Simulation summary

LDA run on Ni2GeSi (space group Pmc21), +3% biaxial strain in the (001) plane finished: electronic density of states near the Fermi level (within about 0.2 eV) = 0.325 states/eV per atom, elastic strain energy = 17.16 meV per atom, mean biaxial stress (tension positive) = 6.968 GPa